DFT results

With HSE06, we obtain for substitutional boron on the gallium site in wurtzite GaN (charge +1, spin 1/2, about C3v symmetry, nucleus: N with 3 Ga at 1.93 Å, with the most spin) a ¹⁴N A-tensor eigenvalue of smallest magnitude of -6.01 MHz, a ¹⁴N HFC principal value Aii (second largest in magnitude) of -6.01 MHz, a largest-magnitude principal value of the ¹⁴N hyperfine tensor of 106 MHz and a core-polarization contribution to the ¹⁴N isotropic hyperfine coupling constant of -38.1 MHz. With HSE06, we obtain for substitutional antimony on the nitrogen site in beta-Si3N4 (charge +1, spin 1/2, on the N site with 3 Si at a mean 1.74 Å, about Cs symmetry, nucleus: N with 3 Si at 1.68 to 1.73 Å, 3.57 Å from the atom with the most spin) (remark: this charge is never the stable one) a ¹⁴N A-tensor eigenvalue of smallest magnitude of 7.56 MHz, a ¹⁴N HFC principal value Aii (second largest in magnitude) of 7.66 MHz, a largest-magnitude principal value of the ¹⁴N hyperfine tensor of 10.7 MHz and a core-polarization contribution to the ¹⁴N isotropic hyperfine coupling constant of -0.71 MHz. Calculations on N on O's site next to a vacancy of O in InGaZnO4 (P2/m) (Ga and Zn ordered in rows, charge 0, spin 1/2, on the O site with 2 Ga and 2 Zn at a mean 1.99 Å and the O site with 2 Ga and 2 Zn at a mean 2.03 Å, about C1 symmetry, nucleus: N with 2 Ga at 1.86 to 1.92 Å and 2 Zn at 1.98 to 2.00 Å, part of the defect, 3.77 Å from the atom with the most spin) with HSE06 (remark: this charge is never the stable one) yield a ¹⁴N A-tensor eigenvalue of smallest magnitude of 15.8 MHz, a ¹⁴N HFC principal value Aii (second largest in magnitude) of 15.9 MHz, a largest-magnitude principal value of the ¹⁴N hyperfine tensor of 24.2 MHz and a core-polarization contribution to the ¹⁴N isotropic hyperfine coupling constant of -2.45 MHz. Calculations on Cu on Si's site in Si2N2O (Cmc21) (charge 0, spin 3/2, about C1 symmetry, nucleus: N with 2 Si at 1.75 to 1.77 Å and 1 Cu at 1.89 Å, 1.89 Å from the atom with the most spin) with HSE06 yield a ¹⁴N A-tensor eigenvalue of smallest magnitude of 7.87 MHz, a ¹⁴N HFC principal value Aii (second largest in magnitude) of 16.4 MHz, a largest-magnitude principal value of the ¹⁴N hyperfine tensor of 43.2 MHz and a core-polarization contribution to the ¹⁴N isotropic hyperfine coupling constant of -14.1 MHz.